First-principles data

According to LDA on r2SCAN+rVV10 geometries, a free-standing (101) film of 8 cation layers cut from polar orthorhombic (Pca21) Hf0.5Zr0.5O2 (polar axis c, Hf and Zr in alternate planes, with 1 × (NH2⁻ added on the positive face and H⁺ added on the negative face) per 37 Å² cell) (remark: not checked against measurements; the bare film is only metastable) has an energy of reaction of the pristine film with NH3, per charge pair formed on its faces (negative if exothermic) of -2.622 eV.
According to r2SCAN on r2SCAN+rVV10 geometries, a free-standing (111) film of 5 cation layers cut from rhombohedral (R3) HfO2 (indexed on a 5.1 × 5.1 × 5.1 Å cell, with 2 × (O replaced by 2 F) on each face per 44 Å² cell, faces named by its polarization as cut) (remark: not checked against measurements; the film left that phase as it relaxed, and what it became depends on the search; rough, as the bare film leaves this phase) has a ΔE_rxn per O exchanged for 2 F (clean-slab reference, HF consumed, H2O formed, negative if favored) of -2.283 eV.
According to one-shot HSE06 on r2SCAN+rVV10 orbitals and geometries, a freestanding ZrO2 membrane with (010) faces and 6 cation layers, derived from the centrosymmetric Pbcn polymorph (orientation given for a 5.0 × 5.6 × 5.2 Å bulk cell, each surface carrying 1 adsorbed H2O per 26 Å²) (remark: the same calculation in r2SCAN+rVV10 missed its lab check; the Pbcn crystal isn't quite a minimum; the bare film is only metastable; it may have no barrier to the lower form; only metastable) has an integral adsorption energy per H2O, starting from the uncovered film (negative for exothermic uptake) of -3.124 eV.